DFT results

Task: estimate the PBEsol on rescaled r²SCAN geometries result for a self-supporting film (orientation (100), thickness 1.33 nm) of Rh (Fm-3m, cubic) (7-atomic-layer film with current flowing along [011] at 300 K) (remark: not checked against measurements).
Answer: ballistic conductance per unit width 30.0 G₀/nm, ballistic electrical conductance divided by cross-section area 1.76 ×10¹⁵ S/m², ballistic conductance per unit area normalised by its bulk value 0.755 and conductivity relative to bulk at the same constant relaxation time 0.608

Task: estimate the r2SCAN result for a free-standing 0.74 nm thick (111) film of NiAl (Pm-3m) (9 atomic layers, both faces Al-terminated, with 7.1 O atoms/nm² adsorbed in an ordered layer on the top face, 300 K, current along [1-21]) (remark: not checked against measurements).
Answer: ballistic conductance per unit width at E − E_F = -0.2 eV 5.16 G₀/nm, ballistic conductance per unit width at E − E_F = -0.1 eV 4.65 G₀/nm, ballistic conductance per unit width at E − E_F = +0.1 eV 5.94 G₀/nm and ballistic conductance per unit width at E − E_F = +0.2 eV 6.88 G₀/nm

Task: estimate the PBEsol + non-self-consistent spin-orbit coupling on rescaled r²SCAN geometries result for a self-supporting film (orientation (11-20), thickness 0.65 nm) of molybdenum phosphide (MoP) (P-6m2, hexagonal) (4-atomic-layer film with current flowing along [1-100] at 300 K) (remark: not checked against measurements).
Answer: ballistic conductance per unit width at E − E_F = -0.2 eV 4.77 G₀/nm, ballistic conductance per unit width at E − E_F = -0.1 eV 3.61 G₀/nm, ballistic conductance per unit width at E − E_F = +0.1 eV 3.11 G₀/nm and ballistic conductance per unit width at E − E_F = +0.2 eV 3.81 G₀/nm

Q: What does r2SCAN give for a self-supporting film (orientation (111), thickness 1.82 nm) of intermetallic IrAl (Pm-3m, cubic) (thickness 21 atomic layers, two Al-terminated surfaces, T = 300 K, I ∥ [10-1]) (remark: not checked against measurements)?
A: The ballistic conductance per unit width is 8.85 G₀/nm, the ballistic electrical conductance divided by cross-section area is 0.378 ×10¹⁵ S/m², the ballistic conductance per unit area normalised by its bulk value is 1.23 and the conductivity relative to bulk at the same constant relaxation time is 1.01.

Task: estimate the RPBE on rescaled r²SCAN geometries result for a self-supporting film (orientation (101), thickness 1.87 nm) of intermetallic CuAl2 (I4/mcm, tetragonal) (atomic layers: 30, termination: Al on Cu (both faces), unrelaxed first interlayer spacing: 0.34 Å, temperature: 300 K, current direction: [010]) (remark: not checked against measurements).
Answer: ballistic conductance per unit width 14.8 G₀/nm, ballistic electrical conductance divided by cross-section area 0.602 ×10¹⁵ S/m², ballistic conductance per unit area normalised by its bulk value 0.639 and conductivity relative to bulk at the same constant relaxation time 0.403

Q: What does PBEsol on rescaled r²SCAN geometries give for a free-standing 0.67 nm thick (112) film of TaAs (I41md) (6 atomic layers, unlike faces with the top one Ta-terminated, 300 K, current along [1-10]) (remark: not checked against measurements; functionals differ widely on its moments; very sensitive to the Fermi level)?
A: The ballistic conductance per unit width is 2.69 G₀/nm, the ballistic electrical conductance divided by cross-section area is 0.311 ×10¹⁵ S/m², the ballistic conductance per unit area normalised by its bulk value is 7.10 and the conductivity relative to bulk at the same constant relaxation time is 2.43.

Q: What does PBEsol + non-self-consistent spin-orbit coupling on rescaled r²SCAN geometries give for a free-standing 0.47 nm thick (110) film of Ta (Im-3m) (2 atomic layers, 300 K, current along [001]) (remark: not checked against measurements)?
A: The ballistic conductance per unit width is 13.2 G₀/nm, the ballistic electrical conductance divided by cross-section area is 2.21 ×10¹⁵ S/m², the ballistic conductance per unit area normalised by its bulk value is 1.18 and the conductivity relative to bulk at the same constant relaxation time is 1.17.

Task: estimate the RPBE on rescaled r²SCAN geometries result for a free-standing 1.03 nm thick (110) film of PtAl (P213) (18 atomic layers, both faces Al-terminated and cut 0.65 Å above the next Al/Pt layer, 300 K, current along [001]) (remark: not checked against measurements).
Answer: ballistic conductance per unit width at E − E_F = -0.2 eV 5.85 G₀/nm, ballistic conductance per unit width at E − E_F = -0.1 eV 5.46 G₀/nm, ballistic conductance per unit width at E − E_F = +0.1 eV 4.88 G₀/nm and ballistic conductance per unit width at E − E_F = +0.2 eV 4.90 G₀/nm

Q: What does PBEsol on rescaled r²SCAN geometries give for a self-supporting film (orientation (110), thickness 2.32 nm) of intermetallic RuAl (Pm-3m, cubic) (11-atomic-layer film with current flowing along [001] at 300 K) (remark: not checked against measurements; functionals differ widely on its moments)?
A: The ballistic conductance per unit width at E − E_F = -0.2 eV is 36.0 G₀/nm, the ballistic conductance per unit width at E − E_F = -0.1 eV is 36.2 G₀/nm, the ballistic conductance per unit width at E − E_F = +0.1 eV is 34.2 G₀/nm and the ballistic conductance per unit width at E − E_F = +0.2 eV is 30.9 G₀/nm.

Task: estimate the PBEsol on rescaled r²SCAN geometries result for a self-supporting film (orientation (100), thickness 1.42 nm) of Mo (Im-3m, cubic) (9-atomic-layer film with current flowing along [001] at 300 K) (remark: not checked against measurements).
Answer: ballistic conductance per unit width at E − E_F = -0.2 eV 16.1 G₀/nm, ballistic conductance per unit width at E − E_F = -0.1 eV 16.4 G₀/nm, ballistic conductance per unit width at E − E_F = +0.1 eV 18.7 G₀/nm and ballistic conductance per unit width at E − E_F = +0.2 eV 17.9 G₀/nm

Q: What does PBEsol on rescaled r²SCAN geometries give for a self-supporting film (orientation (111), thickness 3.07 nm) of intermetallic Al3Sc (Pm-3m, cubic) (13 layers of atoms, upper face decorated with ordered nitrogen adatoms (3.5 nm⁻²), J ∥ [1-21], T = 300 K) (remark: not checked against measurements)?
A: The ballistic conductance per unit width is 13.8 G₀/nm, the ballistic electrical conductance divided by cross-section area is 0.349 ×10¹⁵ S/m², the ballistic conductance per unit area normalised by its bulk value is 0.616, the conductivity relative to bulk at the same constant relaxation time is 0.424 and the ballistic conductance relative to the clean film along the same crystal direction is 0.945.

Q: What does RPBE on rescaled PBEsol geometries give for a self-supporting film (orientation (10-10), thickness 1.06 nm) of Co (P63/mmc, hexagonal) (conduction along [1-210] at 300 K, 10 layers of atoms, each face ending in Co and cut 0.71 Å above the layer beneath) (remark: not checked against measurements)?
A: The ballistic conductance per unit width at E − E_F = -0.2 eV is 16.6 G₀/nm, the ballistic conductance per unit width at E − E_F = -0.1 eV is 16.4 G₀/nm, the ballistic conductance per unit width at E − E_F = +0.1 eV is 16.2 G₀/nm and the ballistic conductance per unit width at E − E_F = +0.2 eV is 17.1 G₀/nm.

Q: What does PBEsol on rescaled r²SCAN geometries give for a self-supporting film (orientation (001), thickness 1.77 nm) of niobium arsenide (NbAs) (I41md, tetragonal) (12-atomic-layer asymmetric slab, ordered N adsorption on the Nb-terminated top side at 8.3 × 10¹⁴ atoms/cm², 300 K, conduction along the low-conductance in-plane <100> axis) (remark: not checked against measurements)?
A: The ballistic conductance per unit width is 6.60 G₀/nm, the ballistic electrical conductance divided by cross-section area is 0.292 ×10¹⁵ S/m², the ballistic conductance per unit area normalised by its bulk value is 5.37, the conductivity relative to bulk at the same constant relaxation time is 4.28 and the ballistic conductance relative to the clean film along the same crystal direction is 0.888.

Task: estimate the RPBE on rescaled r²SCAN geometries result for a self-supporting film (orientation (111), thickness 4.97 nm) of nickel silicide (NiSi2) (Fm-3m, cubic) (atomic layers: 48, termination: Si on Ni (both faces), unrelaxed first interlayer spacing: 0.78 Å, temperature: 300 K, current direction: [1-21]) (remark: not checked against measurements).
Answer: ballistic conductance per unit width at E − E_F = -0.2 eV 29.1 G₀/nm, ballistic conductance per unit width at E − E_F = -0.1 eV 32.2 G₀/nm, ballistic conductance per unit width at E − E_F = +0.1 eV 34.5 G₀/nm and ballistic conductance per unit width at E − E_F = +0.2 eV 36.2 G₀/nm

Q: What does PBEsol on rescaled r²SCAN geometries give for a self-supporting film (orientation (0001), thickness 0.66 nm) of niobium silicide (NbSi2) (P6222, hexagonal) (3-atomic-layer film with current flowing along [11-20] at 300 K) (remark: not checked against measurements)?
A: The ballistic conductance per unit width at E − E_F = -0.2 eV is 5.57 G₀/nm, the ballistic conductance per unit width at E − E_F = -0.1 eV is 4.62 G₀/nm, the ballistic conductance per unit width at E − E_F = +0.1 eV is 5.27 G₀/nm and the ballistic conductance per unit width at E − E_F = +0.2 eV is 5.38 G₀/nm.

Q: What does PBEsol + non-self-consistent spin-orbit coupling on rescaled r²SCAN geometries give for a self-supporting film (orientation (001), thickness 0.6 nm) of platinum silicide (PtSi) (Pnma, orthorhombic) (atomic layers: 8, termination: Si on Pt (both faces), unrelaxed first interlayer spacing: 0.66 Å, temperature: 300 K, current direction: [010]) (remark: not checked against measurements)?
A: The ballistic conductance per unit width at E − E_F = -0.2 eV is 7.38 G₀/nm, the ballistic conductance per unit width at E − E_F = -0.1 eV is 7.06 G₀/nm, the ballistic conductance per unit width at E − E_F = +0.1 eV is 6.65 G₀/nm and the ballistic conductance per unit width at E − E_F = +0.2 eV is 6.25 G₀/nm.

Task: estimate the RPBE on rescaled r²SCAN geometries result for a self-supporting film (orientation (111), thickness 0.48 nm) of Nb (Im-3m, cubic) (5-atomic-layer film with current flowing along [10-1] at 300 K) (remark: not checked against measurements).
Answer: ballistic conductance per unit width 3.95 G₀/nm, ballistic electrical conductance divided by cross-section area 0.635 ×10¹⁵ S/m², ballistic conductance per unit area normalised by its bulk value 0.346 and conductivity relative to bulk at the same constant relaxation time 0.199

Q: What does PBEsol on rescaled r²SCAN geometries give for a self-supporting film (orientation (10-10), thickness 1.19 nm) of Os (P63/mmc, hexagonal) (conduction along [0001] at 300 K, 10 layers of atoms, each face ending in Os and cut 0.79 Å above the layer beneath) (remark: not checked against measurements; functionals differ widely on its moments)?
A: The ballistic conductance per unit width at E − E_F = -0.2 eV is 16.4 G₀/nm, the ballistic conductance per unit width at E − E_F = -0.1 eV is 15.9 G₀/nm, the ballistic conductance per unit width at E − E_F = +0.1 eV is 15.9 G₀/nm and the ballistic conductance per unit width at E − E_F = +0.2 eV is 16.3 G₀/nm.

Q: What does r2SCAN give for a self-supporting film (orientation (111), thickness 0.42 nm) of ruthenium silicide (RuSi) (Pm-3m, cubic) (thickness 5 atomic layers, two Si-terminated surfaces, T = 300 K, I ∥ [10-1]) (remark: not checked against measurements)?
A: The ballistic conductance per unit width is 4.73 G₀/nm, the ballistic electrical conductance divided by cross-section area is 0.871 ×10¹⁵ S/m², the ballistic conductance per unit area normalised by its bulk value is 2.02 and the conductivity relative to bulk at the same constant relaxation time is 1.26.

Task: estimate the RPBE on rescaled r²SCAN geometries result for a self-supporting film (orientation (110), thickness 1.83 nm) of Al (Fm-3m, cubic) (13-atomic-layer film with current flowing along [1-10] at 300 K) (remark: not checked against measurements).
Answer: ballistic conductance per unit width 32.6 G₀/nm, ballistic electrical conductance divided by cross-section area 1.35 ×10¹⁵ S/m², ballistic conductance per unit area normalised by its bulk value 0.939 and conductivity relative to bulk at the same constant relaxation time 0.825

Q: What does r2SCAN give for a free-standing 0.92 nm thick (111) film of TiAl (P4/mmm) (indices of the four-atom cell, 4 atomic layers, 300 K, current along [1-10]) (remark: not checked against measurements; magnetic here, unlike the bulk, perhaps spuriously; functionals differ widely on its moments)?
A: The ballistic conductance per unit width at E − E_F = -0.2 eV is 6.15 G₀/nm, the ballistic conductance per unit width at E − E_F = -0.1 eV is 6.11 G₀/nm, the ballistic conductance per unit width at E − E_F = +0.1 eV is 4.97 G₀/nm and the ballistic conductance per unit width at E − E_F = +0.2 eV is 5.48 G₀/nm.

Task: estimate the r2SCAN result for a self-supporting film (orientation (100), thickness 0.19 nm) of Ir (Fm-3m, cubic) (1 monolayer, 300 K, transport along [011]) (remark: not checked against measurements; the relaxation wasn't fully converged; magnetic here, unlike the bulk, perhaps spuriously; functionals differ widely on its moments).
Answer: ballistic conductance per unit width at E − E_F = -0.2 eV 6.71 G₀/nm, ballistic conductance per unit width at E − E_F = -0.1 eV 6.65 G₀/nm, ballistic conductance per unit width at E − E_F = +0.1 eV 6.47 G₀/nm and ballistic conductance per unit width at E − E_F = +0.2 eV 6.36 G₀/nm

Task: estimate the RPBE on rescaled r²SCAN geometries result for a self-supporting film (orientation (100), thickness 2.41 nm) of cobalt silicide (CoSi) (P213, cubic) (44 atomic layers, both surfaces Co/Si-terminated and cut 0.87 Å above the next Co/Si plane, T = 300 K, transport along the lower-conductivity in-plane <100> direction) (remark: not checked against measurements; functionals differ widely on its moments).
Answer: ballistic conductance per unit width at E − E_F = -0.2 eV 7.85 G₀/nm, ballistic conductance per unit width at E − E_F = -0.1 eV 5.87 G₀/nm, ballistic conductance per unit width at E − E_F = +0.1 eV 5.44 G₀/nm and ballistic conductance per unit width at E − E_F = +0.2 eV 5.59 G₀/nm

Task: estimate the r2SCAN result for a self-supporting film (orientation (100), thickness 1.24 nm) of Au (Fm-3m, cubic) (6-atomic-layer film with current flowing along [011] at 300 K) (remark: not checked against measurements).
Answer: ballistic conductance per unit width 13.5 G₀/nm, ballistic electrical conductance divided by cross-section area 0.846 ×10¹⁵ S/m², ballistic conductance per unit area normalised by its bulk value 0.937 and conductivity relative to bulk at the same constant relaxation time 0.885

Q: What does r2SCAN give for a self-supporting film (orientation (110), thickness 1.39 nm) of Cu (Fm-3m, cubic) (11-atomic-layer film with current flowing along [1-10] at 300 K) (remark: not checked against measurements)?
A: The ballistic conductance per unit width is 21.2 G₀/nm, the ballistic electrical conductance divided by cross-section area is 1.18 ×10¹⁵ S/m², the ballistic conductance per unit area normalised by its bulk value is 1.01 and the conductivity relative to bulk at the same constant relaxation time is 0.990.

Task: estimate the RPBE on rescaled r²SCAN geometries result for a self-supporting film (orientation (0001), thickness 1.07 nm) of Ru (P63/mmc, hexagonal) (5 layers of atoms, upper face decorated with ordered chlorine adatoms (7.9 nm⁻²), J ∥ [1-100], T = 300 K) (remark: not checked against measurements; the adsorbed atoms are so close that they probably repel and overlap).
Answer: ballistic conductance per unit width at E − E_F = -0.2 eV 17.7 G₀/nm, ballistic conductance per unit width at E − E_F = -0.1 eV 19.2 G₀/nm, ballistic conductance per unit width at E − E_F = +0.1 eV 20.4 G₀/nm and ballistic conductance per unit width at E − E_F = +0.2 eV 20.7 G₀/nm

Q: What does r2SCAN give for a self-supporting film (orientation (001), thickness 1.17 nm) of molybdenum silicide (MoSi2) (I4/mmm, tetragonal) (9 atomic planes, both sides ending in Si 1.29 Å above the adjacent Mo plane as cut, ordered O overlayer adsorbed on the upper side at 9.7 atoms nm⁻², current in the [110] direction at 300 K) (remark: not checked against measurements; partly reconstructed from the ideal cut)?
A: The ballistic conductance per unit width is 3.39 G₀/nm, the ballistic electrical conductance divided by cross-section area is 0.224 ×10¹⁵ S/m², the ballistic conductance per unit area normalised by its bulk value is 1.99, the conductivity relative to bulk at the same constant relaxation time is 1.45 and the ballistic conductance relative to the clean film along the same crystal direction is 0.981.

Task: estimate the RPBE on rescaled r²SCAN geometries result for a free-standing 1.12 nm thick (111) film of CoSi2 (Fm-3m) (11 atomic layers, both faces Si-terminated and cut 1.53 Å above the next Si layer, 300 K, current along [10-1]) (remark: not checked against measurements).
Answer: ballistic conductance per unit width at E − E_F = -0.2 eV 11.2 G₀/nm, ballistic conductance per unit width at E − E_F = -0.1 eV 10.1 G₀/nm, ballistic conductance per unit width at E − E_F = +0.1 eV 10.1 G₀/nm and ballistic conductance per unit width at E − E_F = +0.2 eV 9.77 G₀/nm

Task: estimate the RPBE on rescaled r²SCAN geometries result for a free-standing 2.41 nm thick (0001) film of WC (P-6m2) (17 atomic layers, both faces W-terminated, 300 K, current along [1-100]) (remark: not checked against measurements).
Answer: ballistic conductance per unit width at E − E_F = -0.2 eV 13.2 G₀/nm, ballistic conductance per unit width at E − E_F = -0.1 eV 11.3 G₀/nm, ballistic conductance per unit width at E − E_F = +0.1 eV 8.93 G₀/nm and ballistic conductance per unit width at E − E_F = +0.2 eV 8.05 G₀/nm

Q: What does PBEsol + non-self-consistent spin-orbit coupling on rescaled r²SCAN geometries give for a free-standing 1.88 nm thick (0001) film of TaN (P-6m2) (13 atomic layers, both faces Ta-terminated, 300 K, current along [1-100]) (remark: not checked against measurements; functionals differ widely on its moments)?
A: The ballistic conductance per unit width is 8.27 G₀/nm, the ballistic electrical conductance divided by cross-section area is 0.343 ×10¹⁵ S/m², the ballistic conductance per unit area normalised by its bulk value is 18.1 and the conductivity relative to bulk at the same constant relaxation time is 17.6.

Q: What does PBEsol on rescaled r²SCAN geometries give for a self-supporting film (orientation (100), thickness 0.74 nm) of intermetallic RhAl (Pm-3m, cubic) (thickness 5 atomic layers, two Al-terminated surfaces, T = 300 K, I ∥ [011]) (remark: not checked against measurements; functionals differ widely on its moments)?
A: The ballistic conductance per unit width at E − E_F = -0.2 eV is 4.63 G₀/nm, the ballistic conductance per unit width at E − E_F = -0.1 eV is 5.95 G₀/nm, the ballistic conductance per unit width at E − E_F = +0.1 eV is 8.26 G₀/nm and the ballistic conductance per unit width at E − E_F = +0.2 eV is 11.0 G₀/nm.

Q: What does r2SCAN give for a self-supporting film (orientation (11-20), thickness 0.65 nm) of palladium silicide (Pd2Si) (P-62m, hexagonal) (asymmetric slab of 10 atomic layers, Pd-terminated top surface cut 0.44 Å above the next Pd plane, T = 300 K, transport along [1-100]) (remark: not checked against measurements)?
A: The ballistic conductance per unit width at E − E_F = -0.2 eV is 3.98 G₀/nm, the ballistic conductance per unit width at E − E_F = -0.1 eV is 3.92 G₀/nm, the ballistic conductance per unit width at E − E_F = +0.1 eV is 3.09 G₀/nm and the ballistic conductance per unit width at E − E_F = +0.2 eV is 2.51 G₀/nm.